According to r²SCAN+SOC, NbCrMnGa in F-43m has a spin-only saturation magnetization μ₀M_s of 0.63 T.
According to r²SCAN+SOC, Ti$_2$Fe$_3$Sn in #194 has a spin-only saturation magnetization μ₀M_s of 0.55 T.
At the r²SCAN+SOC level, ScFe$_2$Al$_4$ in #139 shows a spin-only saturation magnetization μ₀M_s of 0.08 T.
According to r²SCAN+SOC, MgCr$_2$Te$_4$ in #227 has a spin-only saturation magnetization μ₀M_s of 0.36 T.
According to r²SCAN+SOC, Y2Co3Ni in R-3m has a spin-only saturation magnetization μ₀M_s of 0.39 T.
At the r²SCAN+SOC level, Ti$_6$MnTe$_2$ in #189 shows a spin-only saturation magnetization μ₀M_s of 0.21 T.
At the r²SCAN+SOC level, Cu3Mg(OH)6Cl2 in P-3m1 shows a spin-only saturation magnetization μ₀M_s of 0.18 T.
At the r²SCAN+SOC level, Ti$_4$NbMn$_5$ in #123 shows a spin-only saturation magnetization μ₀M_s of 0.32 T.